With PET-OMat-S (machine-learned potential), we obtain for FeNiAs4 (space group R-3m, #166) a formation energy of -0.08 eV per atom.
Calculations on GaAl2B2N5 (space group Cm) with SevenNet-l3i5 (machine-learned potential) yield a formation energy of -0.91 eV per atom.
Calculations on a freestanding sheet of ZrTiAs2Br2 (space group P2/m, #10) (1L nanosheet) with optB86b-vdW (remark: doubtful: it includes the strain energy of another functional's geometry) yield a formation energy of -0.82 eV per atom.
Calculations on FeB-type YNi (space group Pnma) with DFT-PBE yield a formation energy of -0.43 eV per atom.